{"compound": "Re cluster with 6 atoms on a free-standing MoS2 single layer containing V_S at one in 16 top S sites", "system": "no chemical reaction with the support", "method": "HSE06+D3(BJ)//r²SCAN+rVV10", "remark": "the same calculation in r2SCAN+rVV10 missed its lab check; the flat form isn't level", "heaped or upright form energy, taken relative to the flat-lying form [eV]": -1.11}